crystal, symmetry, case, method, remark, result
orthorhombic STO (SrTiO₃), #63, on the lattice of SrHfO3, PBE, -, average nearest-neighbour interatomic distance 2.226 Å; mean Ti-site bond distance (CN = 6) 2.060 Å
monoclinic tin(IV) chloride (SnCl₄), #13, -, PBE+D3(BJ), doubtful, average nearest-neighbour interatomic distance 2.414 Å; a-axis length 6.350 Å
trigonal zinc sulphide (ZnS), #156, +4.5% shear strain between [1-100] and [11-20], PBE, -, average nearest-neighbour interatomic distance 2.348 Å; shortest Zn–X distance (X in the first shell) 2.346 Å; first-shell Zn bond distance (max.) 2.374 Å
B2 TaMo, -, on the lattice of WMo, PBE, -, average nearest-neighbour interatomic distance 2.748 Å; mean Ta-site bond distance (CN = 8) 2.748 Å
rhombohedral Co₂NiCu₂, #160, "-1.5% biaxial strain in the (0001) plane, other dimensions held", PBEsol, -, average nearest-neighbour interatomic distance 2.415 Å; shortest Cu–X distance (X in the first shell) 2.432 Å; first-shell Cu bond distance (max.) 2.518 Å
NbC, P63mc, on the lattice of NbN, PBE, -, average nearest-neighbour interatomic distance 2.055 Å; mean C-site bond distance (CN = 4) 2.063 Å
trigonal MgHgZnTe₃, #156, on the lattice of CdHgZnTe3, PBE, -, average nearest-neighbour interatomic distance 2.779 Å; mean Mg-site bond distance (CN = 4) 2.818 Å
SrZrO3, I4/mcm, on the lattice of SrRuO3, PBE, -, average nearest-neighbour interatomic distance 2.112 Å; mean Zr-site bond distance (CN = 6) 2.028 Å
hexagonal TaNbTiN₃, #187, "+2% uniaxial strain along [11-20], other dimensions held", PBE, -, average nearest-neighbour interatomic distance 2.180 Å; shortest Ta–X distance (X in the first shell) 2.178 Å; first-shell Ta bond distance (max.) 2.231 Å
orthorhombic Cs₄InVP₄, #23, +2.25% shear strain between [010] and [100], PBE, -, average nearest-neighbour interatomic distance 2.792 Å; shortest P–X distance (X in the first shell) 2.320 Å; first-shell P bond distance (max.) 2.598 Å
L10 iron platinum, -, "+1.6% biaxial strain in the (001) plane, other dimensions held", PBE, -, average nearest-neighbour interatomic distance 2.717 Å; shortest Fe–X distance (X in the first shell) 2.717 Å; first-shell Fe bond distance (max.) 2.767 Å
tetragonal Rb₃NbO₈, #121, on the lattice of K3NbO8, PBEsol, -, average nearest-neighbour interatomic distance 1.829 Å; average first-shell bond length around the Rb site 2.914 Å
CdGeCl₆, -, 2D form, PBE, -, average nearest-neighbour interatomic distance 2.378 Å; height difference Δz between the highest and lowest atoms 2.756 Å; a-axis length 6.467 Å; mean Ge-site bond distance (CN = 6) 2.339 Å
trigonal GeBi₂Ga₂Te₇, #164, on the lattice of GeBi2Sb2Te7, rev-vdW-DF2, -, average nearest-neighbour interatomic distance 2.987 Å; mean Ga-site bond distance (CN = 6) 2.999 Å
rhombohedral GaTaC₂, #160, on the lattice of GaVC2, PBE, -, average nearest-neighbour interatomic distance 1.977 Å; mean Ta-site bond distance (CN = 4) 2.005 Å
hexagonal stannic oxide (SnO₂), #180, on the lattice of TiO2, PBE, -, average nearest-neighbour interatomic distance 1.919 Å; mean Sn-site bond distance (CN = 4) 1.919 Å